DFT results

formula & theory & total-energy difference E − E_Pna21 [meV per atom] \\
\hline
α-quartz SiO$_2$ & MACE-MPA-0 (machine-learned potential) & 10.10 \\